First-principles data

Calculations on the etch step (*Si)Si(OH)3 + H2O(g) + H2O(g) → *SiH + H2O(g) + Si(OH)4(g) (H2O breaking the last Si-Si back bond, with a second H2O as the proton's relay; once the site has reacted with 2 H2O) on Si(110), with one H on each top Si atom (1.25 nm² cell) with HSE06-D3(BJ)//r²SCAN+rVV10 (remark: not checked against measurements; may include the relief of strain in an etched pit) yield a reaction energy (from the separated reactants to the separated products) of -2.23 eV, a reaction energy (from the separated reactants to the adsorbed products, before desorption) of -2.98 eV and a desorption energy of both gaseous products of 0.75 eV. Calculations on an ordered monolayer of the thiol C11H25NS (R-SH → RS* + ½ H2, R = 11-aminoundecyl) on bare Mo(110) (4.09 molecules per nm², 2 per cell) with optB88-vdW on rev-vdW-DF2 geometries (remark: this kind of calculation missed its lab check; such changes were mostly too negative; noisy by about 0.05 eV) yield a change in work function on coating of -2.42 eV. Calculations on a Ga atom (neighbours O at 1.84, 1.89 and 2.14 Å; H at 1.80 Å; nearest metal Zn at 2.70 Å; 1.8 Å from the defect) with the most spin in its sphere at an O vacancy holding one H (charge 0; as H on metal; the missing O was bonded to 2 Ga and 1 Zn; nearest metals Ga at 1.8 Å, Zn at 2.0 Å, Ga at 2.4 Å, Ga at 2.6 Å and Zn at 3.2 Å) in a-Ga-Zn-O (cation ratio Ga:Zn = 2:1) with HSE06 on r²SCAN geometries (remark: a learned potential made the glass; it may ionize in a larger cell; this form is never the stable one in HSE06) yield a net s spin on the atom (in its PAW sphere) of 0.128 electrons, a net p spin on the atom (in its PAW sphere) of 0.101 electrons and a net d spin on the atom (in its PAW sphere) of 0.008 electrons. With ωB97M-V/C-PCM//B3LYP-D4, we obtain for aqueous HF2⁻ cleaving the Si-Si bond of Si(OH)3-SiH2BH3⁻ (boron-doped Si, cluster model) (explicit solvation by 3 further H2O, 1 mol dm⁻³ etchant, by an associative mechanism) (remark: this method missed its lab check; continuum solvation is poor at so high a charge) a Gibbs energy of the reactant complex relative to the separated reactants (25 °C) of 10.5 kJ/mol, a Gibbs energy of the first transition state relative to the separated reactants (Si-F forms, 25 °C) of 60.6 kJ/mol, a Gibbs energy of the intermediate relative to the separated reactants (adduct, 25 °C) of 53.3 kJ/mol, a Gibbs energy of the second transition state relative to the separated reactants (Si-Si breaks and H transfer, 25 °C) of 121.9 kJ/mol and a Gibbs energy of the product complex relative to the separated reactants (25 °C) of -116.6 kJ/mol. Calculations on the magnesium–hydrogen complex (Mg_Ti–H_i) in rutile titanium(IV) oxide (charge state -1, C1 symmetry) with RPBE at r²SCAN's lattice (remark: the perfect host has unstable modes in r2SCAN) yield a bond length H-O (at the defect) of 0.981 Å and a distance H···O (to the nearest acceptor that the defect's H faces) of 2.055 Å. With r²SCAN+rVV10 on r²SCAN geometries, we obtain for the recoil ejection of GeO from the surface of initially bare Ge(100), with buckled dimers (p(2×2)), then modified (added O: 1.6 per nm²) (kick along the outward normal to the group GeO as a whole with ligands that it shared with its neighbours, which has 3 Ge-Ge, 1 Ge-O and 1 O-Ge bonds to the surface and whose Ge lies 0.82 Å below the highest atom, 1.28 nm² cell at 0 K) (remark: the same calculation in r2SCAN missed its lab check on differences between elements' cohesive energies) a frozen-atom removal energy (to take neutral GeO far away with every atom frozen) of 5.59 eV. Calculations on the band of the Si-N stretch of NH bonded to Hf and Si (one mode per cell) at the reacting site before the step N-Hf(NH2)(NEtMe)2* + NH3 → N-Hf(NH2)2(NEtMe)* + HNEtMe (earlier: Hf(NEtMe)4 binds at N-H and loses NEtMe as HNEtMe, then NH3 replaces the grafted group's NEtMe with NH2, releasing HNEtMe) on β-Si3N4(0001) (NH2: 6.0 nm⁻², NH: 6.0 nm⁻²) (1.5 nm² per periodic cell) with rev-vdW-DF2 (remark: such values missed their lab check in r2SCAN+rVV10) yield a harmonic wavenumber of 863 cm-1. With harmonic transition-state theory on optB88-vdW//rev-vdW-DF2, we obtain for the dissociation of adsorbed AlH(CH3)2 into adsorbed Al(CH3)2 and H on Al/Ni-terminated NiAl(110) with 7.5 preadsorbed Cl atoms per nm² (slab cell with a surface area of 0.94 nm²) (remark: the same calculation in rev-vdW-DF2 missed its lab check on clean surfaces' barriers; the saddle has no imaginary mode on a rigid slab; the saddle is mainly another motion than the bond's breaking) a log10 of the reaction probability per collision from the gas (300 °C, if the layer doesn't block it) of 0.0. With harmonic transition-state theory on r²SCAN+rVV10//rev-vdW-DF2, we obtain for the reaction AlCpCl2* → AlCl2* + (Cp)* on Al-terminated D023-ZrAl3(110) (remark: the same calculation in rev-vdW-DF2 missed its lab check on barriers) a log10 of the forward rate constant in s⁻¹ (200 °C) of 9.2, a log10 of the forward rate constant in s⁻¹ (300 °C) of 9.9, a log10 of the forward rate constant in s⁻¹ (400 °C) of 10.3, a log10 of the backward rate constant in s⁻¹ (300 °C, per site at unit coverages) of 10.5 and a log10 of the reaction probability per collision from the gas (300 °C) of 0.0. With r²SCAN+rVV10, we obtain for the etch step (*C)3Si• + F2(g) → (*C)3SiF + F(g) (the dangling bond taking F from F2) on (0001)-oriented 4H-SiC in which every outermost silicon atom carries one hydrogen atom (A_cell = 0.98 nm²) (remark: not checked against measurements; on the hexagonally stacked one of this polytype's two terraces; other bonds change too) a reaction energy (from the separated reactants to the separated products) of -4.99 eV, a reaction energy (from the separated reactants to the adsorbed products, before desorption) of -7.22 eV and a desorption energy of the gaseous product of 2.23 eV. With transition-state theory with Eckart tunneling on ωB97M-V//ωB97X-D3(BJ), we obtain for the homogeneous gas-phase protolytic reaction between BCl2I and HI producing BClI2 and HCl (remark: this method missed its lab check on rates) a log10 of the reaction probability per collision (100 °C, high-pressure limit) of -18.7, a log10 of the reaction probability per collision (200 °C, high-pressure limit) of -15.6, a log10 of the reaction probability per collision (300 °C, high-pressure limit) of -13.4 and a log10 of the reaction probability per collision (400 °C, high-pressure limit) of -11.9. Calculations on BAs in F-43m (in uniaxial strain normal to (111), lateral lattice held) with r2SCAN yield a volume change (at 16.5% tensile strain) of 16.5 % and a volume change (at 18% tensile strain) of 18.0 %. Calculations on a Zn atom (bonded to 3 O and 1 H; to 4 O without the defect; 1.78 Å from the defect) at an O vacancy holding one H (charge +1; as H on metal; the missing O was bonded to 4 Zn; nearest metals Zn at 1.9 Å, Zn at 2.0 Å, Zn at 2.0 Å, Zn at 2.6 Å and In at 3.0 Å) in a-In-Zn-O (cation ratio In:Zn = 1:5) with HSE06 on r²SCAN geometries (remark: such values missed their lab check; a learned potential made the glass) yield a quadrupole coupling C_Q of ⁶⁷Zn of -27.5 MHz. With PBEsol, we obtain for the band of the antisymmetric La-O stretch of OH bonded to three La (mixed with the bend of OH bonded to three La; one mode per cell) at the reacting site before the step O-H* + SiMe3(NMe2) → O-SiMe3* + HNMe2 on hydroxylated (0001) surface of hexagonal La2O3 with 10.0 OH groups per square nanometer (1.2 nm² per periodic cell) (remark: not checked against measurements; one of several forms of this termination; less sure, as it couples to atoms that were held; rough, from few k-points) an infrared intensity (per cell, summed over both in-plane directions) of 94 km/mol. Calculations on one Ar atom in amorphous Si44O66 (SiOₓ, x = 1.5) (most stable site in a single supercell, center 3.36 Å from the nearest unperturbed host atom, shortest guest–host distance d(Ar–O) = 3.38 Å) with r²SCAN+rVV10 (remark: not checked against measurements; the glass is a bond-switching model) yield a solution energy (from the free gas, negative if bound) of -0.31 eV and a zero-point correction to the solution energy of 0.01 eV. With r²SCAN-D4//ωB97X-D3(BJ) (ωB97X-V for some structures), we obtain for Ni(acac)2 + HI → Ni(acac)I + Hacac (gas phase) (Hacac: acetylacetone (enol), acac: acetylacetonate) (remark: the same calculation in ωB97M-V missed its lab check on activation energies; the saddle lies below the separated products; a ground state's spin is unsure) an activation enthalpy at 298 K (from separated reactants, triplet path) of -25.1 kJ/mol. With r²SCAN+rVV10//rev-vdW-DF2, we obtain for the reaction AlH(CH3)2* → Al(CH3)2* + H* on Al-terminated γ-TiAl(110) precovered with 10.2 CH3 per nm² (slab cell with a surface area of 1.37 nm²) (remark: this method puts whole depositions too far uphill; the surface itself rearranges; an adsorbed state may be short-lived; it may split as it lands; a bond is so stretched that an adsorbate may be little more than its pieces; the layer rearranges into a higher form than its reference, and a lower one may exist; the layer rearranges into a lower form than its reference; the layer has a lower arrangement that the search missed; may include a further rebuilding of the surface; the slab's lower magnetic state isn't used) a reaction energy (each species adsorbed separately) of -0.50 eV. Calculations on the reactant complex of the gas-phase abstraction Mo(PhEt)2 + CH3 → Mo(cyclo[C(CH2CH2)CHCHCHCHCH])(PhEt) + CH4 (doublet; PhEt: ethylbenzene) with ωB97M-V//ωB97X-D3(BJ) (remark: not checked against measurements) yield an enthalpy at 298 K relative to the separated reactants of -5.6 kJ/mol. With PBE0-D3(BJ)/SMD//B3LYP-D4, we obtain for the aqueous oxidation of the Ge-Ge bond of GeH(OH)2-GeH3 (a cluster model of germanium) by H2O2 with HF (3 further explicit waters, etchant at 1 mol/L, its parts already together, multistep oxidation) (remark: this method missed its lab check; the change with temperature is unreliable; ωB97M-V's barriers for Ge and SiGe are far above those from measured etch rates) a log10 of the Eyring rate per bond in s⁻¹ (80 °C, 1 mol/L of preassociated etchant) of -4.8. Calculations on the polar Pca2₁ phase of Hf0.5Zr0.5O2 with 6.25 cat.% Mg and 6.25 cat.% W (fully relaxed Hf14Zr14Mg2W2O64 supercell, one special quasi-random structure) with r²SCAN+rVV10 yield a volume per cation site of 33.19 Å³ and a mean polar displacement of the anions from their fluorite sites of 0.276 Å. With PW6B95-D3(BJ)//ωB97X-D3(BJ), we obtain for the gas-phase reaction of Ru(CO)4 with HF giving the oxidative-addition product RuHF(CO)4 (remark: the same calculation in ωB97M-V missed its lab check on transition metals' reaction enthalpies) a reaction enthalpy at 298 K of -51.1 kJ/mol. Calculations on the reaction Zn-O + H2S → Zn-SH + H-O of one molecule with one Zn-O bond in non-crystalline InGaZnO4 (at one 2 Å bond picked for a low transition state, with the attacked Zn bonded to 4 O, and the leaving O to 1 Ga, 2 Zn and 1 In at angles of 111°, 120° and 122° to the bond) with r²SCAN+rVV10 (remark: this method missed its lab check on reaction energies; a learned potential made the glass; other bonds change too; the search is unsure in glasses with a metal; the molecule falls apart with next to no barrier) yield a free energy of reaction (each gas at 1 bar, 25 °C) of 0.92 eV, a free energy of reaction (each gas at 1 bar, 400 °C) of 1.61 eV and a free energy of reaction (each gas at 1 bar, 900 °C) of 2.49 eV. With CCSD(T) with measured sublimation enthalpies and rev-vdW-DF2's formation energy of the solid, we obtain for the reaction MoH2Cp2(g) + 2 SiH3CH3(g) → MoSi2(s) + 12/5 CpH(g) + 24/5 H2(g) a reaction enthalpy at 298 K of -0.29 eV. With r²SCAN+rVV10, we obtain for an unsupported 6-cation-layer slab model of the rutile (P42/mnm) SnO2 (100) surface (peroxo groups on both faces, from 1 extra O on each per 30 Å², 2×1 cell) (remark: not checked against measurements) a mean cation Bader charge in cation layer 1 (counted from the surface, mean of both faces) of 2.50 e, a mean cation Bader charge in cation layer 2 (counted from the surface, mean of both faces) of 2.59 e and a mean cation Bader charge in cation layer 3 (counted from the surface, mean of both faces) of 2.60 e.